Computed values

TiPtZn2 (Fm-3m)
functional: PBE
remark: doubtful
DOS within ~0.2 eV of EF: 0.653 states/eV per atom